DFT results

InGaZnO4, recoiling O atom, layered, Ga/Zn-ordered structure, axes b < a < c, bonded to 2 Ga and 2 Zn, 182-atom cell at 0 K, kicked along [-0.03 -1 -0.16], 44° from pointing at a bonded neighbour, on a line that passes 0.7 Å from the Ga atom 3.9 Å ahead, one trajectory after a recoil of 17.2 eV by r²SCAN molecular dynamics (remark: may be off, as a trajectory didn't conserve energy well) → distance of the struck atom from its site (at 313.71 fs) 4.74 Å, distance of the struck atom from its site (at 467.46 fs) 4.69 Å